Simulation summary

## gas-phase dissociation ScCl3(py)⁺ → ScCl2(py) + Cl⁺, py: pyridine
ωB97M-V//ωB97X-D3(BJ) results
remark: not checked against measurements
energy of dissociation at 0 K: 8.44 eV

## breakup of the free Mn(SiH3)(CO)4⁻ ion into separated Mn(CO)4 and SiH3⁻ fragments
ωB97M-V//ωB97X-D3(BJ) results
remark: not checked against measurements; far from the other functionals; a ground state's spin is unsure
energy of dissociation at 0 K: 3.56 eV

## the gas-phase dissociation Se(NEt2)(OH)⁻ → Se(OH) + NEt2⁻
ωB97M-V//ωB97X-D3(BJ) results
remark: not checked against measurements
energy of dissociation at 0 K: 1.77 eV

## the gas-phase dissociation RuH(iPr-amd)(CO)2⁻ → RuH(CO)2⁻ + iPr-amd, iPr-amd: N,N'-diisopropylacetamidinato
ωB97M-V//ωB97X-D3(BJ) results
remark: not checked against measurements
energy of dissociation at 0 K: 3.40 eV

## gas-phase dissociation LaCl3(py)⁻ → LaCl3⁻ + pyridine, py: pyridine
ωB97M-V//ωB97X-D3(BJ) results
remark: not checked against measurements
energy of dissociation at 0 K: 1.46 eV

## gas-phase dissociation CoCp(C2Me2)(CO)⁺ → CoCp(CO)⁺ + MeC≡CMe, C2Me2: 2-butyne
ωB97M-V//ωB97X-D3(BJ) results
remark: not checked against measurements; the double hybrid and the other functionals disagree; a ground state's spin is unsure
energy of dissociation at 0 K: 1.72 eV

## gas-phase dissociation NbHEt4⁻ → NbEt4 + H⁻
ωB97M-V//ωB97X-D3(BJ) results
remark: not checked against measurements
energy of dissociation at 0 K: 2.45 eV

## gas-phase dissociation ZrH(iPr)3⁻ (rearranged) → Zr(iPr)3⁻ (rearranged) + H
ωB97M-V//ωB97X-D3(BJ) results
remark: not checked against measurements
energy of dissociation at 0 K: 3.21 eV